crystal  space group  system  functional  remark  result
PtTe2  -  P substituting for Te in a sheet, 7.14% P  HSE06  doubtful  ionization potential 4.92 eV
Ti4VN5  Immm  (001) surface, 14.8 Å film  PBEsol  -  surface energy 2.98 J/m2
GeSbScTe4  R3m  v_Te^{0} defect (next to 3 Sb and 3 Sc), 28 atoms/cell  r²SCAN+rVV10  -  mean outward shift of the defect site's first shell of neighbours -0.049 Å; largest shift of a host atom 0.231 Å
NbO8TaVW (010)  Imm2  10.2 Å thick layer  r2SCAN  doubtful: the cell isn't fully relaxed  density of states within about 0.2 eV of the Fermi level 0.425 states/eV per atom
ZrTi3Te4P2  -  neutral P vacancy (next to 4 Ti and 2 Zr) in a sheet, 20-atom cell  PBEsol  -  density of states within about 0.4 eV of the Fermi level 0.538 states/eV per atom
O7TaY3  Cmcm  -  PBEsol  -  lattice constant a 7.355 Å; lattice constant b 10.43 Å; lattice constant c 7.436 Å; density 6.516 g/cm³; mean distance to the nearest neighbour 2.085 Å; mean distance from Ta to its 6 nearest neighbours 1.977 Å
Al3N4Sc  Pm-3m  -  RPBE  -  volume 9.6 Å³/atom
Ge2SeSnTe2  Cm  Bi_Te defect (site 1 of 2), on 1 of 8 sublattice sites  PBE  doubtful: it includes the strain energy of another functional's geometry  substitution energy 1.02 eV
hexagonal perovskite cesium magnesium chloride  -  -  PBE+D3(BJ)  -  formation energy -2.11 eV/atom
vacancy-ordered double perovskite rubidium hexabromoplatinate  -  v_Pt^{0} defect, 36 atoms/cell  PBE  -  net spin moment of the cell 4.003 μB; largest spin moment on one atom 0.403 μB
PtHgSn  F-43m  (110) surface, 9.1 Å film  PBEsol  -  surface energy 0.83 J/m2
cubic Laves phase HfZn2  -  Mn_Hf defect, on 1 of 8 sublattice sites  PBEsol  -  substitution energy 0.99 eV